DFT results

Calculations on BHN(C(CH3)(NCH3))(CH3) on Ru(10-15) with rev-vdW-DF2 (remark: this method missed its lab check; a bond is so stretched that an adsorbate may be little more than its pieces) yield a formation energy (against BH3(g), NH3(g), CH4(g) and H2(g)) of -0.17 eV.
Calculations on an O atom (bonded to 2 Ga and 1 Zn at 1.81 to 2.04 Å) in a-InGaZnO4 at a low density of 4.75 g/cm³ (no defects, quench #4) with r2SCAN (remark: such values missed their lab check; a learned potential made the glass; the sign means little, as η is near 1) yield a quadrupole coupling C_Q of ¹⁷O of -3.31 MHz and a field-gradient asymmetry η of 0.98.
Calculations on TiN [Fm-3m] (in uniaxial strain normal to (111), lateral lattice held) with r2SCAN (remark: past the first instability in r2SCAN) yield a true tensile stress (at 51% tensile strain) of 101.6 GPa.
With rev-vdW-DF2, we obtain for the band of the Si-H stretch of SiH bonded to Cl and two O (one mode per cell) at the reacting site after the step O-SiHCl2* + H2O → O-SiHCl(OH)* + HCl (earlier: SiHCl3 binds at O-H and loses Cl as HCl) on amorphous SiO2 with 4.1 OH per nm² (1.5 nm² cell) (remark: one small patch, and a learned potential made the glass; the product may have lower forms) a mean length of the stretching bonds of 1.474 Å.